With DD-PBE0 on HSE06 geometries, we obtain for a nitrogen-for-oxygen substitution paired with a nitrogen-for-oxygen substitution (N(O)–N(O)) in cubic Y2O3 (charge +2, spin 1, about C2 symmetry, nucleus: Y with 4 O at 2.18 to 2.21 Å and 2 N at 2.36 Å, 2.36 Å from the atom with the most spin) (remark: the isotropic part lacks core polarization) an isotropic ⁸⁹Y hyperfine coupling a of 8.55 MHz and an axial ⁸⁹Y hyperfine coupling b (A∥ = a + 2b) of -3.28 MHz.